DFT results

Calculations on orthorhombic H4CuO2Cl2 [Pmna] (external pressure of 2.5 GPa) with r²SCAN+rVV10 (remark: doubtful) yield a CBM effective mass of 2.26 mₑ. With hybrid DFT (HSE06), we obtain for rhombohedral PbHfS3 [R3c] (biaxially strained by -1.6% in the (0001) plane) a CBM effective mass of 0.40 mₑ. Calculations on MgNa2SnS4 [I-4] (on the lattice of MgNa2SnSe4) with DFT-PBEsol yield a CBM effective mass of 0.32 mₑ. Calculations on LaBiAl2O6 [P-3m1] with DFT-PBEsol yield a CBM effective mass of 0.46 mₑ. Calculations on tetragonal Pb2KCuS2F2 [P-4m2] (using the Pb2AgCuS2F2 cell parameters) with hybrid DFT (HSE06) yield a CBM effective mass of 0.37 mₑ. With hybrid DFT (HSE06), we obtain for alpha-cristobalite germanium oxide (-0.8% [110] uniaxial strain) a CBM effective mass of 0.44 mₑ. With HISS, we obtain for trigonal AgGaS2 (AGS) [P3m1] (-1.5% [11-20] uniaxial strain) (remark: doubtful: the cells may differ in a second way, such as a distortion that only some of them made, so their differences needn't come from the stated change) a CBM effective mass of 0.53 mₑ. With MS0, we obtain for trigonal SnGeSi10 [P3m1] a CBM effective mass of 0.28 mₑ.